crystal & symmetry & case & measured & theory & remark & result \\
\hline
GeHg₄Se₈Ti & No. 5 & - & - & r²SCAN & - & formation energy -0.43 eV/atom \\
YNbO₄ (yttrium niobate) & No. 4 & - & YNbO4 (M fergusonite (monoclinic), C2/c): highest zone-centre phonon 815 cm⁻¹ (powder, Raman-active modes only, Raman spectroscopy) & MACE-MPA-0 (machine-learned potential) & without LO-TO splitting & highest zone-center phonon frequency 721 cm-1 \\
HgMnSeTe & No. 156 & (11-20)-oriented surface, 8.8 Å thick film & - & rev-vdW-DF2 & not the ground state & ionization energy 4.92 eV \\
Y₂Si₂O₇ (yttrium disilicate) & - & slab model of the (110) surface, ~11 Å thick, outermost O replaced by Se & - & GGA-PBE & - & computed band gap 3.92 eV \\
Fe₃Co intermetallic & No. 123 & - & - & GGA-PBE & - & spin polarisation near the Fermi level -13.36 %; largest spin moment on one atom 2.668 μB \\
TiMoS₄ (titanium molybdenum sulfide) & No. 187 & neutral Mo-on-S antisite defect (MoS) (next to 3 Mo), 24-site supercell, all Δμ = 0 relative to the elemental phases & - & PET-MAD-S 1.6 (machine-learned potential) & doubtful: it includes the strain energy of another functional's geometry & formation energy 3.40 eV \\
Pb5S4Te & C2/m & (010) surface, 8.6 Å film & - & GGA-PBE & - & mean distance to the nearest neighbour 2.777 Å; distance between the film's outermost nuclei 7.378 Å; shortest distance between two atoms 2.713 Å \\
ordered BiSbSe₁.₅Te₁.₅ & No. 6 & two-dimensional (2D) nanosheet, layer number N = 1 & - & HSEsol & - & computed band gap 1.27 eV \\
FeCo₃ intermetallic & No. 187 & (11-20)-oriented surface, 3.7 Å thick film & - & GGA-PBEsol & - & net magnetic moment 2.06 μB/atom \\
L12 FeNi3 & Pm-3m & neutral Ni vacancy, 32-atom cell, Ni-rich & - & PET-OMat-S (machine-learned potential) & - & formation energy 1.76 eV \\
δ′-Ti2N & I41/amd & (001) surface, 6.6 Å film & - & PET-OMat-S (machine-learned potential) & - & surface energy 1.83 J/m2 \\
GaS & - & neutral S-on-Ga antisite in a sheet, 36-atom cell & - & GGA-PBE & doubtful & electron affinity 5.92 eV \\
1T-hafnium disulfide & No. 164 & - & - & optB88-vdW & - & formation energy -1.87 eV/atom \\
AsIn₃Sb₂ & No. 164 & (10-10)-oriented surface, 3.5 Å thick film & - & r²SCAN & doubtful & density of states within about 0.2 eV of the Fermi level 0.380 states/eV per atom \\
ordered Al₀.₃₇₅In₀.₃₇₅Ga₀.₂₅P₀.₇₅As₀.₂₅ & No. 1 & - & - & PET-OMat-S (machine-learned potential) & - & formation energy -0.39 eV/atom \\
GaAlInP₃ (gallium aluminum indium phosphide) & No. 156 & (11-20)-oriented surface, 9.9 Å thick film & - & GGA-PBE & - & ionization energy 5.40 eV \\